[HISS] tetragonal ordered PbSe0.5Te0.5 in P4/nmm, No. 129, under biaxial strain of +2.4% in the (001) plane (remark: without LO-TO splitting): highest zone-center phonon frequency = 132 cm-1
[PBEsol] Y5SbAs4 in Immm, on the lattice of Sc5SbAs4 (remark: without LO-TO splitting): highest zone-center phonon frequency = 296 cm-1
[PBEsol] tetragonal TiNi2B2 in I4/mmm, No. 139 (remark: without LO-TO splitting): highest zone-center phonon frequency = 830 cm-1
[PET-OMat-S (machine-learned potential)] tetragonal ordered Hf0.5Ti1.5Zn in P4mm, No. 99 (remark: without LO-TO splitting): highest zone-center phonon frequency = 270 cm-1
[SevenNet-0 (machine-learned potential)] MgGeP2 in I-42d, -1% biaxial strain in the (100) plane (remark: without LO-TO splitting): highest zone-center phonon frequency = 336 cm-1
[N12-SX] tetragonal Sr2IrH5 in I4mm, No. 107 (remark: without LO-TO splitting): highest zone-center phonon frequency = 2025 cm-1
[SevenNet-l3i5 (machine-learned potential)] trigonal CaLa2Te3 in P-3m1, No. 164 (remark: without LO-TO splitting): highest zone-center phonon frequency = 132 cm-1
[PET-OMat-S (machine-learned potential)] tetragonal ordered Hf0.75Zr0.25GeSb in I4mm, No. 107, at 3 gigapascals (remark: without LO-TO splitting): highest zone-center phonon frequency = 222 cm-1